At the PBE level, TaTiS2(100) (space group Imm2) (6.6 Å film) shows a mean nearest-neighbour distance of 2.432 Å, a z_max − z_min of the slab's atomic positions of 5.230 Å and a shortest interatomic contact of 2.382 Å. At the PBEsol level, CdYRbAs2(010) (space group Cmc2_1) (15.0 Å film) shows a mean nearest-neighbour distance of 2.816 Å, a z_max − z_min of the slab's atomic positions of 13.70 Å and a shortest interatomic contact of 2.616 Å.